According to PBEsol on rescaled r2SCAN geometries, Ar bound to the Ti vacancy in titanium carbide (TiC) in Fm-3m (Ar at Ti vacancy, 5 Ti and 9 C neighbours, host C displaced off lattice sites, vacancy formation included, Ar gas and elemental Ti references) (remark: not checked against measurements) has a solution energy (without zero-point energy) of 10.72 eV and a solution energy (with zero-point energy from r2SCAN) of 10.77 eV.